DFT results

r2SCAN with spin-orbit coupling run on CaIn2As2 in R-3m finished: inversion energy by r2SCAN (negative if inverted) = 0.17 eV
r2SCAN with spin-orbit coupling run on fluorite-type PbO2 finished: inversion energy by r2SCAN (negative if inverted) = -0.76 eV
r2SCAN with spin-orbit coupling run on tetragonal TlKTe2 in I4/mcm finished: inversion energy by r2SCAN (negative if inverted) = 0.54 eV
r2SCAN with spin-orbit coupling run on rhombohedral GaYI in R-3m finished: inversion energy by r2SCAN (negative if inverted) = 0.92 eV
r2SCAN with spin-orbit coupling run on orthorhombic PtPdI8 in Cmmm finished: inversion energy by r2SCAN (negative if inverted) = -0.28 eV
r2SCAN with spin-orbit coupling run on rhombohedral Bi2Au3Na2K in R-3m finished: inversion energy by r2SCAN (negative if inverted) = -0.36 eV
r2SCAN with spin-orbit coupling run on tetragonal BaPo2 in P42/mnm finished: inversion energy by r2SCAN (negative if inverted) = -0.05 eV
r2SCAN with spin-orbit coupling run on cubic AuLi2Sb in F-43m finished: inversion energy by r2SCAN (negative if inverted) = -0.73 eV
r2SCAN with spin-orbit coupling run on trigonal Hg2BiTlTe4 in P-3m1 finished: inversion energy by r2SCAN (negative if inverted) = 0.50 eV
r2SCAN with spin-orbit coupling run on BaCaBi in I4/mmm finished: inversion energy by r2SCAN (negative if inverted) = 0.29 eV
r2SCAN with spin-orbit coupling run on hexagonal BiNa2Rb in P63/mmc finished: inversion energy by r2SCAN (negative if inverted) = -0.34 eV
r2SCAN with spin-orbit coupling run on half-Heusler HfCoBi in F-43m finished: inversion energy by r2SCAN (negative if inverted) = 1.87 eV
r2SCAN with spin-orbit coupling run on hexagonal Ga4YNa in P-6m2 finished: inversion energy by r2SCAN (negative if inverted) = -0.37 eV
r2SCAN with spin-orbit coupling run on hexagonal In2RaSb2 in P-6m2 finished: inversion energy by r2SCAN (negative if inverted) = -0.41 eV
r2SCAN with spin-orbit coupling run on tetragonal HgKAs in P4/nmm finished: inversion energy by r2SCAN (negative if inverted) = 0.11 eV
r2SCAN with spin-orbit coupling run on skippenite (Bi2TeSe2) finished: inversion energy by r2SCAN (negative if inverted) = -0.11 eV